Calculated properties

PET-OMat-S (machine-learned potential) gives Sc₅FeTe₆ (space group P3̄1m) (remark: without LO-TO splitting) a highest phonon wavenumber at q = 0 (without LO–TO splitting) of 234 cm^-1.